Calculated properties

PbSnZn2As2Sb2 [C2]
functional: DFT-r2SCAN
average distance d_avg from Sn to the 4 nearest atoms: 2.738 Å
average distance d_avg from Pb to the 4 nearest atoms: 2.822 Å

SnLi8GeO8 [Amm2]
functional: DFT-PBEsol
average distance d_avg from Sn to the 4 nearest atoms: 1.967 Å

ordered Sn1.5Si1.5N4 [Cc]
functional: DFT-r2SCAN
average distance d_avg from Sn to the 4 nearest atoms: 2.025 Å

Be2Cd2SnPb3As8 [C2]
functional: DFT-r2SCAN
average distance d_avg from Sn to the 4 nearest atoms: 2.627 Å
average distance d_avg from Pb to the 4 nearest atoms: 2.733 Å